{"formula": "Cd1 Hg2 Sn1 Te4", "sg": "I4̄, #82", "xc": "r²SCAN+D3(BJ)-ATM", "theoretical smallest direct gap [eV]": 1.186}
{"formula": "Ba1 Li1 S1 Sc1 Se2", "sg": "Cmcm, #63", "case": "+2% isotropic strain within the (100) plane", "xc": "GW (G0W0 from r²SCAN)", "theoretical smallest direct gap [eV]": 2.914}
{"formula": "Al3 In1 Sb4", "sg": "I4̄2m, #121", "case": "-1% isotropic strain within the (100) plane", "xc": "DD-r²SCANH", "theoretical smallest direct gap [eV]": 1.814}
{"formula": "MgHfF6", "sg": "R-3", "case": "on the lattice of MgTiF6", "xc": "PBEsol", "theoretical smallest direct gap [eV]": 7.773}
{"formula": "Br1 Te1 Y1", "sg": "Pmmn, #59", "case": "+2% (001) biaxial strain, out-of-plane dimension fixed", "xc": "evGW0@PBEsol", "theoretical smallest direct gap [eV]": 2.896}
{"formula": "lithium tetraselenophosphate", "sg": "P4̄3m, #215", "xc": "HSE06", "theoretical smallest direct gap [eV]": 3.259, "hole mass (harmonic mean over directions) [m_e]": 1.658, "shear modulus (Hill average) [GPa]": 5.23, "Young's modulus (Hill average) [GPa]": 13.33, "elastic constant C11 [GPa]": 23.08, "elastic constant C12 [GPa]": 3.21}
{"formula": "MgGeSe2", "sg": "R-3m", "xc": "PBEsol", "theoretical smallest direct gap [eV]": 0.941}
{"formula": "Li2MgH4", "sg": "I4/mmm", "xc": "HSE06", "theoretical smallest direct gap [eV]": 5.203}
{"formula": "SrCaAuSb", "sg": "F-43m", "case": "-0.75% uniaxial strain along [100]", "xc": "DD-r²SCANH", "theoretical smallest direct gap [eV]": 0.906}
{"formula": "Cd1 Cl6 Cs2 Sn1", "sg": "Fm3̄m, #225", "xc": "BEEF-vdW", "theoretical smallest direct gap [eV]": 2.623}
{"formula": "Bi2STeBr2", "sg": "P3m1", "xc": "HSE06+D3", "theoretical smallest direct gap [eV]": 1.716}
{"formula": "In2 P4 Si1 Zn1", "sg": "I4̄2m, #121", "xc": "HSE06", "theoretical smallest direct gap [eV]": 2.300}
{"formula": "dimagnesium titanate", "sg": "Pbam, #55", "xc": "PBEsol", "theoretical smallest direct gap [eV]": 2.600}
{"formula": "Cd2 Hg2 Mg1 Te5", "sg": "I4̄m2, #119", "xc": "r2SCAN", "theoretical smallest direct gap [eV]": 0.637}
{"formula": "Al5 As1 P4", "sg": "I4̄, #82", "case": "at 1.5 gigapascals", "xc": "r2SCAN", "theoretical smallest direct gap [eV]": 2.265}
{"formula": "Ag2 Be1 Hf1 Se1 Te3", "sg": "P1, #1", "xc": "PBE0", "theoretical smallest direct gap [eV]": 2.908}
{"formula": "Br1 H3 S1", "sg": "R3m, #160", "case": "-3% [11̄00] uniaxial strain", "xc": "DD-r²SCANH", "theoretical smallest direct gap [eV]": 6.975}
{"formula": "YSc3In2N6", "sg": "P3m1", "xc": "rev-vdW-DF2", "theoretical smallest direct gap [eV]": 0.982}
{"formula": "Sr3ZnO4", "sg": "I-42m", "xc": "r2SCAN", "theoretical smallest direct gap [eV]": 2.948}
{"formula": "CsYSe2", "sg": "P-3m1", "xc": "RS-DDH", "theoretical smallest direct gap [eV]": 3.215}
{"formula": "wurtzite H₄NF", "xc": "HSE06", "theoretical smallest direct gap [eV]": 8.118}
{"formula": "As1 At3", "sg": "R3̄, #148", "case": "at 6 gigapascals", "xc": "rVV10", "theoretical smallest direct gap [eV]": 1.037}
{"formula": "O6 Sc2 Sr3", "sg": "I4/mmm, #139", "xc": "DD-r²SCANH", "theoretical smallest direct gap [eV]": 5.159}
{"formula": "orthorhombic SiS2", "sg": "Ibam", "xc": "r²SCAN+D4", "theoretical smallest direct gap [eV]": 3.529}